Simulation summary

Task: estimate the r2SCANh result for MgNiO2 [R-3m].
Answer: net magnetic moment 0.0 μB per atom

Q: What does DFT-r2SCAN give for Na2AgAl4Si2 [P4/nmm]?
A: The net magnetic moment is 0.0 μB per atom.

Q: What does r2SCAN+rVV10 give for HgNbHS2 [P-6m2]?
A: The net magnetic moment is 0.0 μB per atom.

Task: estimate the DFT-r2SCAN result for CaSi3F [P-3m1].
Answer: net magnetic moment 0.0 μB per atom